Computed values

| Crystal | Symmetry | Case | Method | Mean atomic volume [A^3/atom] |
|---|---|---|---|---|
| CaCdAsCl | P-6m2 | - | DFT (LDA) | 26.6 |
| cubic CoCr₂Ga | Fm3̄m | pressurized to 4.5 GPa | DFT-PBE | 12.6 |